Relaxed structures from a DFT study of Cu on In's site at the perfect screw dislocation in InP (F-43m)

They can include metastable forms and reference structures, such as a clean host or a free molecule. Learned potentials proposed many of the starting structures, and made any amorphous part.

The defect in the dipole's cell (CuIn287P288, charge -2), relaxed in r2SCAN:
576
Lattice="22.1075 -20.4519 2.0873 21.4886 20.4519 -2.0897 0 0 16.707" pbc="T T T"
In 31.316 10.64 -1.006
P 14.39 9.725 -0.803
P 28.891 9.846 -0.774
In 14.39 7.172 -0.702
P 26.489 6.425 -0.567
P 21.646 9.803 -0.567
In 16.8 10.589 -0.647
In 24.056 10.676 -0.6
P 16.801 13.141 -0.631
In 26.458 14.109 -0.631
P 19.25 6.374 -0.534
In 21.66 7.245 -0.502
P 24.048 13.236 -0.541
In 19.203 14.021 -0.526
In 19.288 3.822 -0.361
In 26.52 3.864 -0.382
P 19.187 16.572 -0.369
P 24.114 2.994 -0.306
In 21.579 17.462 -0.334
In 17.11 0.405 -0.028
In 24.229 0.447 0.017
In 42.396 0.415 0.005
P 21.497 20.007 -0.028
P 14.776 -0.534 0.058
P 29.075 -0.386 0.121
In 6.022 0.498 0.108
In 31.47 0.501 0.26
P 26.758 -3.792 0.413
In 14.702 -3.077 0.421
P 5.917 3.038 0.419
In 29.183 -2.932 0.536
In 37.399 3.714 0.469
P 12.349 -4.049 0.745
P 35.018 2.787 0.693
In 8.325 3.852 0.682
P 31.623 -7.24 0.843
In 12.284 -6.569 0.828
P 8.328 6.418 0.785
In 32.542 7.217 0.949
P 10.744 9.783 1.014
P 32.544 9.786 1.044
P 34.07 -3.932 1.138
In 10.745 7.221 1.132
P 9.835 -7.249 1.192
In 34.055 -6.467 1.151
In 13.164 10.609 1.247
P 30.11 6.474 1.291
In 27.691 10.698 1.345
P 13.234 2.89 1.387
P 15.615 6.341 1.425
P 27.694 13.264 1.421
In 15.573 14.002 1.439
P 11.155 -0.614 1.528
In 30.119 3.931 1.455
In 18.027 7.203 1.538
In 25.285 7.276 1.524
P 18.017 9.759 1.461
P 25.276 9.838 1.477
In 20.426 10.631 1.523
P 4.943 -3.782 1.643
In 36.454 -3.058 1.555
In 7.342 -2.876 1.567
In 15.632 3.782 1.595
P 22.875 6.401 1.593
P 20.415 13.186 1.565
In 22.82 14.062 1.566
P 27.729 3.004 1.697
P 22.79 16.615 1.737
P 20.501 2.962 1.759
In 22.906 3.843 1.767
P 36.355 -0.539 1.964
In 13.464 0.382 2.013
P 18.212 -0.469 2.127
P 25.44 -0.403 2.134
In 38.737 0.345 2.063
In 20.611 0.417 2.088
In 2.382 0.455 2.083
P 7.241 -0.354 2.174
In 27.861 0.459 2.199
P 20.807 -17.491 2.411
In 23.201 -16.602 2.417
P 23.121 -3.832 2.403
In 18.288 -3.019 2.396
P 15.887 -3.898 2.534
In 25.534 -2.945 2.473
P 38.647 2.89 2.517
In 4.716 3.881 2.525
P 23.177 -14.047 2.57
In 18.317 -13.274 2.617
In 25.583 -13.177 2.648
In 20.731 -9.828 2.62
P 20.731 -7.268 2.565
In 23.14 -6.386 2.574
P 32.724 -0.311 2.598
P 15.913 -14.16 2.729
P 18.324 -10.709 2.677
P 25.582 -10.619 2.674
P 27.991 -7.188 2.716
In 15.893 -6.455 2.674
P 30.398 -3.783 2.688
In 11.039 -3.022 2.704
In 27.989 -9.739 2.811
P 9.555 3.127 2.842
In 13.48 -9.87 2.899
P 13.488 -7.31 2.93
In 30.412 -6.331 2.886
In 33.667 3.746 2.878
In 32.779 -2.832 3.038
P 33.757 6.328 2.979
In 9.488 0.591 3.093
In 31.327 10.66 3.173
P 35.271 -7.293 3.279
In 8.626 -6.334 3.325
P 11.984 6.352 3.272
P 31.298 2.936 3.436
In 11.991 3.781 3.398
In 28.912 7.28 3.425
P 14.379 9.772 3.374
P 28.904 9.846 3.41
P 8.664 -3.758 3.519
In 14.393 7.21 3.479
In 16.796 10.614 3.532
P 16.783 13.168 3.548
In 26.458 14.096 3.538
Cu 31.023 0.719 3.579
P 19.246 6.354 3.644
P 26.496 6.434 3.607
P 21.647 9.79 3.61
In 24.056 10.664 3.578
P 24.05 13.223 3.633
P 37.664 -3.906 3.656
P 16.859 2.918 3.731
In 21.656 7.231 3.674
In 19.19 14.032 3.655
In 40.056 -3.029 3.811
In 3.7 -2.949 3.777
In 19.271 3.796 3.819
In 26.527 3.872 3.77
P 19.159 16.585 3.811
In 21.557 17.466 3.847
P 24.12 2.995 3.869
In 34.868 0.385 3.994
P 40 -0.485 4.112
P 3.538 -0.414 4.163
P 21.83 -0.446 4.185
In 16.906 0.38 4.151
In 24.221 0.445 4.185
In 42.377 0.41 4.167
In 5.909 0.459 4.25
P 21.463 20.012 4.16
P 14.464 -0.489 4.259
P 29.176 -0.308 4.272
P 24.425 -17.45 4.486
In 19.551 -16.664 4.525
P 19.503 -3.879 4.49
In 21.906 -2.994 4.471
P 26.773 -3.779 4.596
In 14.637 -3.036 4.596
P 5.945 3.022 4.598
In 37.353 3.72 4.644
P 19.544 -14.102 4.688
P 26.804 -14.015 4.741
In 21.948 -13.219 4.665
P 21.951 -10.659 4.711
In 24.361 -9.778 4.75
P 17.114 -7.312 4.746
P 24.362 -7.221 4.68
In 19.519 -6.434 4.651
In 29.186 -2.826 4.701
In 17.108 -9.873 4.779
In 26.775 -6.329 4.776
In 14.687 -13.312 4.851
In 29.211 -13.153 4.926
P 14.706 -10.747 4.94
P 29.215 -10.599 4.915
P 12.196 -3.781 4.894
P 34.943 2.866 4.867
In 8.327 3.972 4.902
P 31.628 -7.21 5.018
In 12.23 -6.377 4.997
P 8.319 6.506 4.974
In 31.635 -9.766 5.143
In 32.528 7.197 5.118
P 33.996 -3.773 5.228
P 10.748 9.815 5.186
P 32.541 9.772 5.217
In 34.03 -6.325 5.285
In 10.756 7.253 5.302
P 9.831 -7.219 5.373
In 13.151 10.689 5.412
P 30.119 6.393 5.477
In 27.683 10.696 5.517
P 13.219 2.828 5.597
In 30.151 3.796 5.561
P 15.612 6.317 5.589
P 18.019 9.755 5.627
P 27.678 13.254 5.6
In 15.547 14.051 5.61
In 36.4 -2.983 5.697
In 7.366 -2.922 5.717
In 18.024 7.195 5.711
In 25.286 7.265 5.701
P 25.274 9.828 5.656
In 20.429 10.628 5.695
P 20.422 13.187 5.731
In 22.829 14.065 5.737
P 4.954 -3.8 5.811
In 15.621 3.752 5.78
P 22.876 6.397 5.77
P 20.505 2.96 5.933
P 27.718 3.026 5.869
In 22.911 3.84 5.939
P 22.806 16.621 5.897
P 36.325 -0.453 6.019
In 9.467 0.555 6.046
P 18.207 -0.483 6.222
In 20.597 0.411 6.223
In 38.715 0.372 6.187
In 27.815 0.474 6.222
P 7.127 -0.414 6.301
P 25.405 -0.405 6.309
In 2.364 0.452 6.296
In 13.365 0.345 6.446
P 20.796 -17.496 6.581
In 23.192 -16.61 6.587
P 23.118 -3.836 6.589
In 18.274 -3.029 6.552
In 25.528 -2.945 6.638
P 23.179 -14.053 6.743
P 20.728 -7.27 6.749
P 15.875 -3.914 6.665
P 38.64 2.908 6.677
In 4.709 3.877 6.675
In 18.305 -13.275 6.793
In 25.585 -13.173 6.824
P 25.586 -10.616 6.848
In 20.727 -9.83 6.8
In 15.888 -6.471 6.831
In 23.138 -6.39 6.752
P 15.901 -14.155 6.913
P 18.32 -10.709 6.86
P 28.001 -7.19 6.89
P 30.435 -3.757 6.86
In 13.473 -9.878 7.032
In 27.999 -9.745 6.982
P 13.475 -7.315 7.025
P 32.932 -0.374 7.012
P 9.546 2.991 6.97
In 30.416 -6.305 7.061
In 11.045 -3.129 7.135
In 33.689 3.741 7.08
P 33.752 6.33 7.162
In 32.84 -2.861 7.331
In 31.319 10.637 7.347
P 35.229 -7.193 7.442
P 11.97 6.35 7.438
In 8.606 -6.356 7.516
In 11.944 3.784 7.545
P 14.383 9.756 7.503
P 11.158 -0.612 7.619
In 14.388 7.196 7.63
In 28.902 7.283 7.562
P 28.894 9.843 7.578
P 8.616 -3.795 7.731
P 31.3 2.985 7.695
In 16.794 10.615 7.691
P 16.786 13.171 7.693
In 26.464 14.104 7.721
P 37.612 -3.849 7.817
P 19.259 6.37 7.819
P 26.495 6.425 7.788
P 21.653 9.799 7.787
In 24.063 10.671 7.754
P 24.053 13.232 7.811
In 19.194 14.033 7.815
In 3.717 -2.94 7.942
P 16.896 2.928 7.911
In 21.669 7.24 7.852
In 40.021 -3.009 7.986
In 19.295 3.817 7.995
In 26.531 3.863 7.96
P 19.171 16.587 7.956
In 21.571 17.464 8.005
P 24.117 2.997 8.051
In 35.039 0.314 8.204
P 39.916 -0.464 8.289
P 3.624 -0.401 8.335
In 17.118 0.401 8.326
In 24.17 0.447 8.347
In 42.313 0.411 8.343
P 21.472 20.011 8.291
P 14.782 -0.535 8.411
P 21.772 -0.44 8.363
P 28.926 -0.397 8.395
In 6.022 0.497 8.461
In 21.885 -2.988 8.643
P 24.414 -17.45 8.661
In 19.546 -16.657 8.691
P 19.479 -3.87 8.664
In 31.306 0.519 8.673
In 21.951 -13.221 8.836
In 19.505 -6.427 8.826
P 26.752 -3.803 8.773
In 14.704 -3.078 8.773
P 5.917 3.036 8.771
In 37.38 3.744 8.812
P 19.546 -14.098 8.858
P 26.804 -14.017 8.918
P 21.954 -10.662 8.885
In 24.363 -9.785 8.925
P 17.096 -7.299 8.924
P 24.36 -7.23 8.857
In 26.772 -6.351 8.949
In 29.168 -2.905 8.866
In 14.675 -13.283 9.027
In 17.096 -9.863 8.956
P 34.999 2.837 9.034
In 8.325 3.851 9.034
In 29.206 -13.138 9.135
P 14.682 -10.709 9.115
P 29.213 -10.586 9.105
P 12.351 -4.05 9.097
P 8.328 6.416 9.136
P 31.63 -7.202 9.2
In 12.285 -6.57 9.18
In 31.639 -9.764 9.327
In 32.55 7.221 9.298
P 10.748 9.78 9.361
P 32.548 9.79 9.401
P 9.837 -7.251 9.546
In 34.023 -6.313 9.524
In 10.745 7.218 9.481
P 33.982 -3.734 9.57
In 13.173 10.598 9.568
P 13.235 2.889 9.736
P 30.11 6.51 9.654
In 27.697 10.692 9.699
In 30.132 3.972 9.754
P 15.616 6.341 9.754
P 18.015 9.765 9.794
P 25.28 9.836 9.835
P 27.696 13.26 9.776
In 15.577 14.007 9.782
In 36.415 -3.016 9.936
In 7.344 -2.88 9.918
P 11.159 -0.615 9.882
In 15.633 3.782 9.938
In 18.026 7.207 9.881
In 25.294 7.274 9.88
In 20.424 10.634 9.867
P 20.413 13.191 9.901
In 22.82 14.063 9.911
P 4.947 -3.787 9.993
P 22.882 6.401 9.952
P 20.51 2.963 10.119
P 27.748 3.017 10.053
In 22.917 3.842 10.127
P 22.79 16.618 10.074
P 36.281 -0.475 10.323
In 13.469 0.381 10.366
In 38.697 0.388 10.416
In 2.364 0.453 10.421
In 27.724 0.451 10.441
P 18.216 -0.467 10.489
P 7.243 -0.357 10.524
P 25.342 -0.416 10.481
In 20.614 0.419 10.457
In 18.288 -3.018 10.75
P 20.787 -17.492 10.752
In 23.188 -16.607 10.763
P 23.104 -3.838 10.756
In 25.512 -2.955 10.813
P 23.173 -14.051 10.919
P 20.726 -7.27 10.918
In 23.134 -6.391 10.924
P 15.887 -3.897 10.888
P 38.647 2.926 10.858
In 4.709 3.874 10.874
In 18.318 -13.268 10.965
In 25.581 -13.177 10.998
P 18.324 -10.704 11.028
P 25.586 -10.617 11.026
In 20.731 -9.828 10.971
In 15.894 -6.454 11.026
P 15.912 -14.137 11.076
P 28.004 -7.178 11.073
P 30.456 -3.746 11.059
In 11.041 -3.024 11.058
In 13.483 -9.866 11.249
In 27.996 -9.734 11.165
In 30.428 -6.314 11.249
P 9.553 3.121 11.194
In 33.79 3.777 11.215
P 13.489 -7.307 11.284
P 33.779 6.35 11.338
In 9.489 0.586 11.445
In 31.271 0.613 11.544
In 31.331 10.662 11.528
P 35.283 -7.304 11.582
P 11.983 6.342 11.621
In 8.627 -6.336 11.679
In 11.989 3.773 11.748
P 14.388 9.742 11.697
In 32.856 -2.987 11.774
P 31.359 3.152 11.83
In 14.398 7.187 11.816
In 28.913 7.285 11.792
P 28.907 9.85 11.774
P 8.665 -3.759 11.872
In 16.799 10.601 11.872
In 24.052 10.667 11.929
P 16.796 13.155 11.88
In 26.455 14.097 11.89
P 37.687 -3.894 11.989
P 19.241 6.358 11.992
P 26.502 6.433 11.971
In 21.651 7.236 12.024
P 21.641 9.795 11.959
P 24.045 13.227 11.984
In 19.2 14.031 11.998
In 3.701 -2.951 12.122
P 16.856 2.922 12.082
In 26.548 3.872 12.128
P 19.181 16.585 12.148
In 40.08 -3.016 12.153
P 24.139 3.001 12.236
In 19.269 3.8 12.171
In 21.576 17.47 12.192
P 40.012 -0.469 12.434
P 3.532 -0.415 12.499
P 29.05 -0.339 12.532
In 16.908 0.384 12.509
In 42.395 0.418 12.5
P 21.482 20.016 12.496
P 14.467 -0.488 12.615
P 21.843 -0.437 12.559
In 35.276 0.382 12.567
In 5.905 0.454 12.594
In 24.236 0.456 12.577
P 24.417 -17.453 12.832
P 19.504 -3.872 12.846
In 21.905 -2.987 12.828
In 19.56 -16.654 12.87
P 26.751 -3.782 12.946
P 5.938 3.015 12.948
P 19.548 -14.093 13.037
In 21.953 -13.215 13.016
P 24.36 -7.22 13.031
In 19.522 -6.427 13.004
In 14.639 -3.035 12.95
In 29.16 -2.872 13.031
P 32.97 -0.618 13.035
In 37.429 3.767 13.011
P 26.797 -14.023 13.093
P 21.953 -10.655 13.062
In 17.117 -9.862 13.132
In 24.363 -9.778 13.101
P 17.118 -7.303 13.099
In 26.773 -6.337 13.128
In 14.707 -13.288 13.204
P 12.197 -3.78 13.249
P 35.036 2.888 13.226
In 29.205 -13.169 13.278
P 14.713 -10.729 13.294
P 29.206 -10.616 13.27
In 8.322 3.959 13.254
P 8.311 6.49 13.327
P 31.635 -7.25 13.376
In 12.232 -6.377 13.351
In 31.629 -9.805 13.497
In 32.546 7.202 13.477
P 10.749 9.779 13.541
P 32.545 9.774 13.574
P 9.833 -7.217 13.729
In 34.092 -6.566 13.691
P 34.167 -4.054 13.711
In 10.751 7.223 13.656
In 13.181 10.561 13.781
P 15.605 6.316 13.944
P 30.132 6.406 13.853
In 27.678 10.701 13.874
P 13.215 2.826 13.95
In 30.167 3.826 14.005
P 18.013 9.753 13.978
P 25.269 9.831 14.01
In 20.423 10.63 14.047
P 27.673 13.259 13.956
In 15.589 13.978 13.974
In 36.508 -3.071 14.106
In 7.363 -2.923 14.069
In 15.617 3.751 14.132
P 22.869 6.403 14.124
In 18.018 7.193 14.061
In 25.279 7.269 14.056
P 20.42 13.188 14.083
In 22.826 14.068 14.09
P 4.95 -3.799 14.162
P 27.747 3.03 14.245
P 20.503 2.964 14.286
In 22.908 3.846 14.294
P 22.805 16.625 14.254
In 9.461 0.55 14.398
P 36.579 -0.543 14.519
P 18.214 -0.477 14.582
In 20.605 0.416 14.593
In 38.904 0.388 14.596
In 2.379 0.454 14.639
In 27.92 0.497 14.642
P 7.119 -0.415 14.651
P 25.492 -0.387 14.682
In 13.36 0.344 14.799
P 20.803 -17.49 14.928
In 23.198 -16.608 14.937
P 23.124 -3.823 14.942
In 18.276 -3.023 14.909
P 15.877 -3.91 15.021
In 25.532 -2.935 15
P 38.689 2.914 15.039
In 4.709 3.874 15.028
P 23.179 -14.051 15.096
In 18.331 -13.254 15.148
P 20.736 -7.259 15.102
In 23.145 -6.379 15.106
In 25.584 -13.177 15.177
P 18.331 -10.692 15.215
P 25.579 -10.621 15.201
In 20.738 -9.818 15.154
P 27.988 -7.207 15.242
In 15.891 -6.467 15.186
P 30.411 -3.8 15.203
P 15.927 -14.12 15.27
In 27.993 -9.762 15.337
P 33.031 -0.67 15.283
P 9.541 2.985 15.325
In 13.478 -9.873 15.389
P 13.478 -7.311 15.381
In 30.406 -6.355 15.411
In 33.779 3.757 15.443
In 11.043 -3.13 15.489
P 33.77 6.335 15.521
In 32.879 -3.188 15.697
P 35.3 -7.353 15.825
P 11.967 6.34 15.798
In 8.603 -6.354 15.869
In 11.94 3.776 15.902
In 28.894 7.289 15.931
P 11.153 -0.613 15.972
P 8.612 -3.793 16.085
P 31.393 2.97 16.095
P 37.701 -3.929 16.2
In 40.083 -3.029 16.348
In 3.717 -2.937 16.297
P 16.888 2.933 16.266
In 35.183 0.278 16.556
P 40.032 -0.489 16.683
P 3.624 -0.397 16.69
P 21.814 -0.431 16.719
P 24.415 -17.449 17.014
P 19.487 -3.864 17.019
In 21.895 -2.981 17.002
In 19.587 -16.643 17.054
P 19.559 -14.087 17.217
In 21.962 -13.212 17.193
P 21.958 -10.654 17.24
P 24.363 -7.222 17.21
In 19.511 -6.422 17.182
P 26.799 -14.022 17.272
In 17.103 -9.857 17.313
In 24.366 -9.778 17.281
P 17.101 -7.294 17.279
In 26.774 -6.344 17.303
In 14.695 -13.275 17.391
In 29.201 -13.151 17.488
P 14.688 -10.704 17.473
P 29.204 -10.602 17.459
In 31.631 -9.795 17.676
